Computed values

1. LiF (space group Fm-3m), shear plane (111), shear direction [11-2], remaining stresses zero: r2SCAN (remark: not checked against measurements; in r2SCAN an instability sets in before the peak) engineering shear strain at the peak stress 42 %
2. NiGe (space group Pnma), MnP-type cell with c > a > b, [010] shear loading on (101), otherwise stress-free: r2SCAN (remark: not checked against measurements; the structure may change to another form before the highest stress; the functionals may not fail in the same way) engineering shear strain at the peak stress 20.6 %
3. Si (space group P6₃/mmc), hexagonal-diamond structure, in shear on (0001) along [2-1-10], other stresses relaxed: PBEsol (remark: not checked against measurements) engineering shear strain at the peak stress 23 %
4. InAs (space group F-43m), shear plane (001), shear direction [100], remaining stresses zero: PBEsol (remark: not checked against measurements) engineering shear strain at the peak stress 26.9 %
5. ZrS₂ (space group P-3m1), 1T, shear along [1-100] on (0001), with the other stress components fully relaxed: r²SCAN+rVV10 (remark: not checked against measurements; the indices depend on the axes' setting, which may be turned 180° about c from the usual one) engineering shear strain at the peak stress 8.8 %
6. SnCu₃ (space group Pmmn), D0ₐ-type (b < c < a), shear on the (001) plane in the [010] direction, all other stresses relaxed to zero: r2SCAN (remark: not checked against measurements) engineering shear strain at the peak stress 12.8 %
7. MoP (space group P-6m2), WC-type structure, in shear on (0001) along [2-1-10], other stresses relaxed: PBEsol (remark: not checked against measurements; in r2SCAN an instability sets in before the peak) engineering shear strain at the peak stress 28 %
8. Al₂Pt (space group Fm-3m), fluorite structure, (110)[1-10] shear, other stress components relaxed: RPBE (remark: not checked against measurements; in r2SCAN an instability sets in before the peak; the crystal gives way abruptly) engineering shear strain at the peak stress 42.9 %